Computed values

Ir(100) single-crystal surface by r2SCAN+rVV10 → E_d − E_F (outermost-layer Ir atoms) -2.19 eV